## IrLaSbO$_6$ (P312, No. 149)
r2SCAN results
theoretical E$_g$^dir: 0.39 eV

## Ir$_4$Rh$_2$Fe$_3$ (C2/m, No. 12)
r2SCAN results
remark: metallic, and in good metals electrons carry most of the heat
K/μ: 1.96
P-wave velocity V$_P$: 5.34 km s⁻¹
transverse speed of sound: 2.94 km s⁻¹
mean sound velocity v$_m$: 3.28 km s⁻¹
Debye characteristic temperature: 410 K
κ$_L$,min: 1.1 W/(m K)

## GaCa$_2$Ba (Cmcm, No. 63)
r2SCAN results
V$_{zz}$(Ba): -10.5 ×10²¹ V/m²
(V$_{xx}$ − V$_{yy}$)/V$_{zz}$ at the Ba site: 0.52
modulus of the barium nuclear quadrupole coupling e²Qq/h: 59.7 MHz
highest pure quadrupole resonance frequency of barium: 31.2 MHz
V$_{zz}$(Ca): 1.78 ×10²¹ V/m²
(V$_{xx}$ − V$_{yy}$)/V$_{zz}$ at the Ca site: 0.60

## NaLiTlSb (F-43m)
r2SCAN results
antimony 5p band centre (filled states only, valence band top at zero): -1.40 eV

## In$_4$IrSc$_5$ (P4/mmm, No. 123)
r2SCAN results
bulk modulus: 81 GPa

## CrSO$_4$F (P-1, No. 2)
r²SCAN+U results
bulk modulus: 61 GPa

## PtLaAs (I4$_1$md, No. 109)
r2SCAN results
number of electrons in occupied 5d states per La atom: 2.0
centre of gravity of the occupied La 5d states with respect to the Fermi energy: -2.97 eV
number of electrons in occupied 4f states per La atom: 0.2
centre of gravity of the occupied La 4f states with respect to the Fermi energy: -2.14 eV
number of electrons in occupied 5d states per Pt atom: 9.0
centre of gravity of the occupied Pt 5d states with respect to the Fermi energy: -3.69 eV

## BiLaSr$_2$O$_6$ (P2$_1$/c, No. 14)
r2SCAN results
number of electrons in occupied 5d states per La atom: 1.2
lanthanum 5d band centre (filled states only, valence band top at zero): -1.96 eV
number of electrons in occupied 4f states per La atom: 0.3
lanthanum 4f band centre (filled states only, valence band top at zero): -0.98 eV
number of electrons in occupied 6s states per Bi atom: 1.0
bismuth 6s band centre (filled states only, valence band top at zero): -7.94 eV

## Pt$_4$PdNi$_7$ (P-1, No. 2)
r2SCAN results
nearest-neighbour Ni–Pt distance: 2.53 Å
Ni–Ni nearest-neighbor distance: 2.56 Å
nearest-neighbour Ni–Pd distance: 2.60 Å

## YPtAu (I4mm)
r2SCAN results
ΔE$_f$: -0.99 eV per atom

## Cr$_2$Ra$_2$OSe$_2$F$_2$ (I4/mmm, No. 139)
HSE06 results
theoretical energy band gap: 1.52 eV

## OsBaO$_3$ (Pm-3m, No. 221)
r2SCAN results
L*: 53
CIE a*: 14
CIELAB b*: 24
CIELAB chroma C*: 28